Calculated properties

Q: What does DFT (r2SCAN) give for TlAgCu2F6 [P4/nbm, #125]?
A: The density is 6.91 g/cm³, the energy above competing phases is 17 meV/atom and the cohesive energy is 3.53 eV/atom.